Zr(CH3C(CH2)CH3)Br3 adsorbed on Al-terminated D023-ZrAl3(110) by optB88-vdW//rev-vdW-DF2 (remark: the same calculation in rev-vdW-DF2 missed its lab check) → formation energy (against Zr(s), HBr(g), CH4(g) and H2(g)) -4.07 eV
H transfer to the surface (SiH₃Cl* → SiH₂Cl* + H*) on the Si-terminated (112) slab of tetragonal WSi₂ with a preadsorbed W layer of 18.5 atoms nm⁻², A = 1.24 nm² by rev-vdW-DF2 (remark: this method missed its lab check on clean surfaces' barriers; the surface itself rearranges; the layer rearranges into a higher form than its reference, and a lower one may exist; the layer is metastable; only an estimate, as no saddle converged; a reactant or product has no intact minimum; the clean surface's value is doubtful; it binds differently on the clean surface) → energy of the transition state less that on the clean surface, both relative to the gas -2.55 eV
non-crystalline In-Ga oxide of metal composition In:Ga = 2:1, In atom (with a share of the trapped electrons; neighbours O at 2.17, 2.23, 2.31 and 2.34 Å; nearest metal Ga at 2.76 Å; 1.94 Å from the defect) at an O vacancy holding one H (charge -1; as H on metal; the missing O was bonded to 1 In and 2 Ga; nearest metals Ga at 1.7 Å, Ga at 1.9 Å, In at 1.9 Å, In at 3.2 Å and In at 3.3 Å) by DFT (r2SCAN) (remark: a learned potential made the glass; it may ionize in a larger cell; metals trap two of the electrons, and in HSE06 such forms are almost never as stable as charge +1) → gain of s electrons in the atom's sphere (relative to the same atom without the defect) 0.19
amorphous In-Ga-Zn oxide (In:Ga:Zn = 1:1:2), Zn atom (neighbours O at 1.90, 1.99, 2.04 and 2.04 Å; nearest metal Ga at 2.62 Å; 2.44 Å from the defect) at interstitial H (charge +1; as a hydroxyl; nearest metals Zn at 2.4 Å, Zn at 2.6 Å, Zn at 2.8 Å, Ga at 2.9 Å and In at 3.0 Å) by HSE06 ΔSCF on r2SCAN geometries (remark: not checked against measurements; a learned potential made the glass; includes a lasting rearrangement of the glass; without the cell's charged background, about 0.2 eV higher per unit of positive charge) → core-level Zn 2p binding-energy shift (relative to its element's mean in the defect-free film) 0.37 eV
isolated Ag adatom on a 1T-HfS₂ monolayer by transition-state theory on r2SCAN+rVV10 (remark: this method missed its lab check on barriers; may depend on the cell and k-mesh) → rate per path of hopping in the easiest direction (25 °C) 2.9e+09 s⁻¹, rate per path of hopping in the easiest direction (100 °C) 1e+10 s⁻¹, rate per path of hopping in the easiest direction (250 °C) 4.2e+10 s⁻¹
amorphous In-Ga-Zn oxide (In:Ga:Zn = 2:1:1), O atom (of a hydroxyl; neighbours Ga at 1.88 Å (which has 4 O), Ga at 1.92 Å (5 O); H at 0.981 Å; 0.98 Å from the defect) at interstitial H (charge +1; as a hydroxyl; nearest metals Ga at 2.4 Å, Ga at 2.6 Å, Ga at 2.8 Å, In at 3.1 Å and Zn at 3.1 Å), 1 eV broadening, energy scale calibrated to ZnO's measured peak by r2SCAN with half a core hole (remark: not checked against measurements; a learned potential made the glass) → peak cross-section of the O K-edge absorption (1st of 2 peaks) 1.59 Mb, peak cross-section of the O K-edge absorption (2nd of 2 peaks) 1.00 Mb
Ni₂Si (dinickel silicide) (Pnma), single additional Rh atom, having replaced one Ni by kick-out, that Ni pushed off its site by DFT (r2SCAN) → Bader charge of Rh -0.59 e, magnetic moment of Rh 0 μB, relaxation volume 21.5 Å³, shortest Rh-Si distance 2.37 Å, shortest Rh-Ni distance 2.65 Å
adsorbate-free (0001) surface of the α polymorph of Al₂O₃, band of the Al-N stretch of N bonded to Al and two C (mixed with the motion of the slab's own bonds; one mode per cell) at the reacting site after the step SiMe3(NMe2) → SiMe3* + NMe2*, simulation cell of 1.4 nm² by r2SCAN+rVV10 (remark: other bonds also changed, which the equation doesn't show; the product may have lower forms) → share of the named motion in the band 45 %
zinc blende SiGe, Oᵢ-Fᵢ associate, an ordered alloy, charge +1, Cs symmetry, local vibrational mode: the 2nd highest of 5, mainly a stretch of Si-F by DFT (r2SCAN) → isotope shift of the harmonic wavenumber (³⁰Si in place of ²⁸Si at a Si 1.61 Å from the defect's O) -8.0 cm-1
amorphous InGaZnO_x (In/Ga/Zn molar ratio 3/1/1), O atom (neighbours Ga at 2.08 Å (which has 4 O), In at 2.09 Å (5 O), In at 2.19 Å (6 O), In at 2.31 Å (6 O); 2.68 Å from the defect) at an O vacancy holding one H (charge +1; as H on metal; the missing O was bonded to 2 In and 1 Ga; nearest metals Ga at 1.8 Å, In at 2.1 Å, In at 2.6 Å, In at 3.2 Å and In at 3.7 Å) by LAK on r2SCAN geometries (remark: such values missed their lab check; a learned potential made the glass) → quadrupole coupling C_Q of ¹⁷O 1.15 MHz, field-gradient asymmetry η 0.73
NH₂-, OH- and NH-terminated amorphous Si₂N₂O (1.7, 3.4 and 3.4 per nm², respectively), O atom (bonded to C, and to Si of the surface; accepting an H bond from O) of intact adsorbed acetone, θ = 0.85 nm⁻² by r2SCAN on r2SCAN+rVV10 geometries (remark: one small patch, and a learned potential made the glass; the surface is metastable, as it has a lower form) → Bader charge of O (ground state) -1.37 e, Bader charge of O (with the core hole, counting its charge) -0.79 e, adsorbate's gain of Bader electrons with the core hole (which overstates the charge transfer) 0.26
non-crystalline InGaZnO₄, O atom (bonded to 2 In, 1 Ga and 1 Zn; 3.46 Å from the defect) at an O vacancy (charge +2; the missing O was bonded to 1 In, 1 Ga and 2 Zn; nearest metals Zn at 1.9 Å, Ga at 2.0 Å, Zn at 2.4 Å, In at 2.5 Å and Ga at 3.2 Å) by DFT (r2SCAN) (remark: not checked against measurements; a learned potential made the glass; without the cell's charged background, about 0.2 eV higher per unit of positive charge; with the core hole its sign may differ) → initial-state O 1s binding-energy shift (relative to its element's mean in the defect-free film) 0.13 eV, initial-state O 1s binding-energy shift (relative to the same atom without the defect) -0.27 eV